DFT results

| Crystal | Symmetry | Theory | Density of electronic states g(E) within roughly 0.4 eV on either side of the Fermi level [states/eV per atom] | Spin polarization near the Fermi level [%] | Highest spin magnetic moment among all atomic sites [μ_B] |
|---|---|---|---|---|---|
| YFe₄As₂ | P4₂/mnm | SOGGA | 0.968 | -37.08 | 2.259 |